Calculated properties

Calculations on the (010) surface of Ge5C3 [Cm] (8.4 Å film) with DFT-PBEsol yield an average nearest-neighbour interatomic distance of 1.872 Å, a z_max − z_min of the slab's atomic positions of 8.608 Å and a minimum atomic pair distance r_min of 1.323 Å.
Calculations on a two-dimensional (2D) nanosheet of MoTaS₂Te₂ [Cm] (2 ML) with PBE+D3(BJ) yield an average nearest-neighbour interatomic distance of 2.531 Å, a distance between the outermost atomic planes of 10.33 Å and a mean interlayer distance of 6.767 Å.